Task: estimate the DFT (LDA) result for ordered Zr0.5Ti0.5Si2 in Amm2 ((001) plane strained biaxially by +2.4%).
Answer: density of states within about 0.2 eV of the Fermi level 0.271 states/eV per atom

Task: estimate the AM05 result for PdCo in R-3m.
Answer: density of states within about 0.2 eV of the Fermi level 1.182 states/eV per atom, mean Fermi velocity 3.334 10⁵ m/s, spin polarisation near the Fermi level -75.32 % and largest spin moment on one atom 1.907 μB
As measured, PdCo (phase not stated) has an ordered moment of 2 μB (for Co, neutron diffraction).

Task: estimate the PBE+D3 result for white tin (Sn) (+2% (001) biaxial strain, out-of-plane dimension fixed).
Answer: density of states within about 0.2 eV of the Fermi level 0.492 states/eV per atom and mean Fermi velocity 12.54 10⁵ m/s

Q: What does revPBE give for a sheet of HfTiSe4 (+4% uniaxial strain along a shortest lattice vector) (remark: doubtful)?
A: The density of states within about 0.2 eV of the Fermi level is 0.093 states/eV per atom.

Q: What does DFT (PBEsol) give for SrCaCd4Bi4 in P2/m (+3% biaxial strain in the (001) plane) (remark: doubtful: the average over energy may be far from the value at the Fermi level itself, and can even change the other way)?
A: The density of states within about 0.2 eV of the Fermi level is 0.048 states/eV per atom.

Q: What does DFT (PBE) give for Cu3Ni2 in I4/mmm (uniaxially strained by +3% along [110], zero transverse strain) (remark: doubtful)?
A: The density of states within about 0.2 eV of the Fermi level is 0.852 states/eV per atom.

Q: What does PW91 give for a sheet of CuO (remark: doubtful: a missing or small moment may come from starting with too little spin, or none)?
A: The density of states within about 0.2 eV of the Fermi level is 0.441 states/eV per atom.

Q: What does DFT (PBE) give for LiVS2 in P-3m1 (remark: not the ground state)?
A: The density of states within about 0.2 eV of the Fermi level is 0.944 states/eV per atom, the mean Fermi velocity is 0.987 10⁵ m/s, the spin polarisation near the Fermi level is 97.48 % and the largest spin moment on one atom is 1.755 μB.

Q: What does DFT (PBE) give for SnSe in Pm-3m?
A: The density of states within about 0.2 eV of the Fermi level is 0.488 states/eV per atom, the mean Fermi velocity is 6.806 10⁵ m/s and the energy relative to the rocksalt structure is 256.6 meV/atom.

Task: estimate the rev-vdW-DF2 result for Ge2Sc2Te5 in R3m (at 1 GPa).
Answer: density of states within about 0.2 eV of the Fermi level 0.210 states/eV per atom

Task: estimate the DFT (PBEsol) result for Al5CoNi in R3m.
Answer: density of states within about 0.2 eV of the Fermi level 0.455 states/eV per atom, spin polarisation near the Fermi level -9.32 % and largest spin moment on one atom 0.603 μB

Q: What does DFT (PBEsol) give for TaNbP2 in P3m1 (remark: doubtful)?
A: The density of states within about 0.2 eV of the Fermi level is 0.418 states/eV per atom.

Q: What does DFT (r2SCAN) give for NiPdCoFe in Pmmm?
A: The density of states within about 0.2 eV of the Fermi level is 0.426 states/eV per atom, the mean Fermi velocity is 4.828 10⁵ m/s, the spin polarisation near the Fermi level is -41.98 % and the largest spin moment on one atom is 3.117 μB.

Task: estimate the DFT (PBEsol) result for 1T-NiTe2.
Answer: density of states within about 0.2 eV of the Fermi level 0.531 states/eV per atom, mean Fermi velocity 6.008 10⁵ m/s, Drude plasma energy (mean over directions) 5.380 eV, Drude plasma energy (in the basal plane) 5.462 eV, Drude plasma energy (along c) 5.213 eV and resistivity times mean free path, ρλ (mean over directions) 12.56 10⁻¹⁶ Ω m²

Q: What does rev-vdW-DF2 give for Pd3AlPb2I2 in Imm2?
A: The density of states within about 0.2 eV of the Fermi level is 0.331 states/eV per atom.

Q: What does PW91 give for MoSb in P-6m2?
A: The density of states within about 0.2 eV of the Fermi level is 0.471 states/eV per atom and the mean Fermi velocity is 5.341 10⁵ m/s.